Calculated properties

Calculations on amorphous Al₀.₅₃Y₀.₄₇Ox with r²SCAN+rVV10 (remark: a learned potential made the glass) yield an electronic dielectric constant of 3.33 and an εs of 13.2.
With r²SCAN+rVV10, we obtain for amorphous Si₀.₅₅La₀.₃Ti₀.₁B₀.₀₅O₁.₈₂ (remark: a learned potential made the glass) an electronic dielectric constant of 3.04 and an εs of 10.9.
Calculations on amorphous Zr₀.₆₁Si₀.₂₉Y₀.₁O₁.₉₅ with r²SCAN+rVV10 (remark: a learned potential made the glass) yield an electronic dielectric constant of 3.81 and an εs of 15.6.
With r²SCAN+rVV10, we obtain for amorphous silicon calcium oxynitride (Si₀.₈₄Ca₀.₁₆O₁.₃₈₄N₀.₃₀₄) (remark: a learned potential made the glass) an electronic dielectric constant of 2.59 and an εs of 5.87.
With r²SCAN+rVV10, we obtain for amorphous Al76Zr24 oxide (remark: a learned potential made the glass) an electronic dielectric constant of 3.29 and an εs of 11.9.
Calculations on amorphous La₀.₅₄Al₀.₄₆Ox with r²SCAN+rVV10 (remark: a learned potential made the glass) yield an electronic dielectric constant of 3.63 and an εs of 17.9.
With r²SCAN+rVV10, we obtain for amorphous Hf₀.₇₃Nb₀.₁₇La₀.₁O₂.₀₄ (remark: a learned potential made the glass) an electronic dielectric constant of 4.53 and an εs of 21.6.
With r²SCAN+rVV10, we obtain for amorphous Ga₀.₄₂Ge₀.₃W₀.₂In₀.₀₈O₁.₉₅ (remark: a learned potential made the glass) an electronic dielectric constant of 3.15 and an εs of 8.88.
Calculations on amorphous Si48B18Zn18K16 oxide with r²SCAN+rVV10 (remark: a learned potential made the glass; the cells have voids) yield an electronic dielectric constant of 2.29 and an εs of 5.71.
Calculations on amorphous Ga74Al26 oxide with r²SCAN+rVV10 (remark: a learned potential made the glass) yield an electronic dielectric constant of 3.40 and an εs of 10.5.
With r²SCAN+rVV10, we obtain for amorphous Ta₀.₅₉Sc₀.₂₃Ti₀.₁₃La₀.₀₅O₂.₁₅ (remark: a learned potential made the glass) an electronic dielectric constant of 4.48 and an εs of 21.0.
Calculations on amorphous Si33Ge17S50 with r²SCAN+rVV10 (remark: a learned potential made the glass) yield an electronic dielectric constant of 5.93 and an εs of 8.07.